{"compound": "rhombohedral Ti2HgCaO6", "space_group": "R3, No. 146", "method": "G0W0@r2SCAN", "calculated difference between the direct and fundamental G0W0 band gaps without excitonic effects [eV]": 0.00}